{"compound": "decomposition of adsorbed CCCCC to adsorbed CCC and adsorbed C2 on the Mo(110) surface", "method": "RPBE//rev-vdW-DF2", "activation energy (E_a) relative to the adsorbed reactant state [eV]": 0.59}
{"compound": "*CH3CH2CHCH2 → *CH3CHCHCH2 + *H over Ru(10-11)", "method": "r²SCAN+rVV10//rev-vdW-DF2", "remark": "the same calculation in rev-vdW-DF2 missed its lab check", "activation energy (E_a) relative to the adsorbed reactant state [eV]": 0.13, "energy of the activated complex relative to the reactant in the gas phase [eV]": -1.93}